{"compound": "Ba6RhIn2", "space_group": "P2_1/c", "method": "r2SCAN meta-GGA", "mean Bader charge on barium atoms [e]": 0.96, "mean Bader charge on rhodium atoms [e]": -1.73, "mean Bader charge on indium atoms [e]": -1.89}